With r2SCAN+SOC, we obtain for Li3CuI4 (space group Amm2) a calculated band gap of 2.63 eV.
Calculations on SrMoWS6 (space group C2/c) with HSE06 yield a calculated band gap of 1.19 eV.